DFT results

crystal & case & method & remark & result \\
\hline
bare, unpassivated (001) surface of the monoclinic polymorph of HfO$_{2}$ & C atom (bonded to 2 H, C and Al; one of 2 alike) of intact adsorbed AlEt3, θ = 0.95 nm⁻² & r2SCAN ΔSCF on r2SCAN+rVV10 geometries & its lab check passed, but had no case like this; the surface is metastable, as it has a lower form; at best metastable, as a reacted form is lower & core-level C 1s binding energy (from the vacuum level of the adsorbate-free surface, calibrated to one measured line) 288.72 eV \\
clean Ge(100)-p(2×2) surface with asymmetric dimers & C atom (in CH3; bonded to 3 H, and to Ge of the surface) of the adsorbed product of the step InMe3 → InMe2* + Me*, θ = 0.78 nm⁻² & HSE06 ΔSCF on r2SCAN+rVV10 geometries & its lab check passed, but had no case like this; the product may have lower forms & core-level C 1s binding energy (from the vacuum level of the adsorbate-free surface, calibrated to one measured line) 288.59 eV \\
OH- and H-passivated Si(100)-2×1 (one of each per dimer, OH lining one side of the row and H the other) & C atom (in C16H41HfN4; bonded to 2 H, N and C; one of 8 alike) of reacted Hf(NEt2)4 (turned into C16H41HfN4 (with H from the slab, on O)), θ = 0.42 nm⁻² & HSE06 ΔSCF on r2SCAN+rVV10 geometries & its lab check passed, but had no case like this; the surface is metastable, as it has a lower form; other products may be lower & core-level C 1s binding energy (from the vacuum level of the adsorbate-free surface, calibrated to one measured line) 290.01 eV \\
AlN(0001), with three F for every four top Al atoms & C atom (bonded to H, N and C; C-N 1.35 Å, C-C 1.37 Å) of intact adsorbed pyridine, coverage 1.00 per nm² & HSE06 ΔSCF on r2SCAN+rVV10 geometries & its lab check passed, but had no case like this; the slab has an unscreened polarization field; the slab's own field lowers the top's lines by roughly 0.55 eV against the substrate's; a bond of the surface opens & core-level C 1s binding energy (from the vacuum level of the adsorbate-free surface, calibrated to one measured line) 291.95 eV \\
bare TiO$_{2}$ anatase (101) surface & C atom (in C9H21O3Ti; bonded to H, O and 2 C; C-O 1.45 Å, C-C 1.51 to 1.52 Å; one of 2 alike) of the adsorbed product of the step Ti(OiPr)4 → Ti(OiPr)3* + OiPr*, θ = 0.86 nm⁻² & r2SCAN ΔSCF on r2SCAN+rVV10 geometries & its lab check passed, but had no case like this; the product may have lower forms & core-level C 1s binding energy (from the vacuum level of the adsorbate-free surface, calibrated to one measured line) 291.95 eV \\
bare diamond(100), with symmetric dimers (2×1) & surface C atom (bonded to 3 C, and to Cl of the adsorbate; 0.1 Å above the adsorbate-free surface's top heavy atom) beside intact adsorbed MoO2Cl2, θ = 0.99 nm⁻² & HSE06 ΔSCF on r2SCAN+rVV10 geometries & its lab check passed, but had no case like this; partly dissociated, with a bond stretched by over 18% & core-level C 1s binding energy (from the vacuum level of the adsorbate-free surface, calibrated to one measured line) 291.99 eV; core-level C 1s binding-energy shift (relative to the substrate's own line) 0.99 eV \\
a-Si$_{2}$N$_{2}$O carrying 1.7 NH$_{2}$, 3.4 OH and 3.4 NH groups per square nanometre & C atom (bonded to 3 F and C; one of 2 alike) of intact adsorbed hexafluoroacetylacetone (enol), θ = 0.85 nm⁻² & r2SCAN ΔSCF on r2SCAN+rVV10 geometries & its lab check passed, but had no case like this; one small patch, and a learned potential made the glass; the surface is metastable, as it has a lower form; at best metastable, as a reacted form is lower & core-level C 1s binding energy (from the vacuum level of the adsorbate-free surface, calibrated to one measured line) 297.36 eV \\
pristine palladium (111) substrate & C atom (in C2H6Al; bonded to 3 H and Al, and to Pd of the surface) of the adsorbed product of the step AlMe3 → AlMe2* + Me*, θ = 0.95 nm⁻² & RPBE ΔSCF on r2SCAN+rVV10 geometries & its lab check passed, but had no case like this; the product may have lower forms & core-level C 1s binding energy (from the Fermi level, calibrated to one measured line) 283.45 eV \\
pristine tungsten (110) substrate & C atom (in C12H30MoN4; bonded to N and 3 C; one of 2 alike) of reacted Mo(NtBu)2(NMe2)2 (split into C10H24MoN3 (on W) and C2H6N (on W)), θ = 0.67 nm⁻² & r2SCAN ΔSCF on r2SCAN+rVV10 geometries & its lab check passed, but had no case like this; other products may be lower & core-level C 1s binding energy (from the Fermi level, calibrated to one measured line) 285.85 eV \\
pristine copper (111) substrate & C atom (bonded to 2 C and Si) of intact adsorbed SiPh(OMe)3, θ = 0.67 nm⁻² & PBEsol ΔSCF on r2SCAN+rVV10 geometries & its lab check passed, but had no case like this & core-level C 1s binding energy (from the Fermi level, calibrated to one measured line) 284.27 eV \\
pristine platinum (111) substrate & C atom (in C2H5; bonded to 2 H and C, and to Pt of the surface; one of 2 alike) of reacted GaEt3 (split into C2H5Ga (on Pt) and 2 × C2H5 (on Pt)), θ = 0.94 nm⁻² & RPBE ΔSCF on r2SCAN+rVV10 geometries & its lab check passed, but had no case like this; other products may be lower & core-level C 1s binding energy (from the Fermi level, calibrated to one measured line) 283.33 eV \\
bare TiN (100) substrate & C atom (in C4H10N; bonded to 3 H and C; one of 3 alike) of the adsorbed product of the step SiH2(NHtBu)2 → SiH2(NHtBu)* + NHtBu*, θ = 0.86 nm⁻² & r2SCAN ΔSCF on r2SCAN+rVV10 geometries & its lab check passed, but had no case like this; the program warned about the relaxation's electronic state; the product may have lower forms; the hole is probably overscreened in this small cell & core-level C 1s binding energy (from the Fermi level, calibrated to one measured line) 285.95 eV \\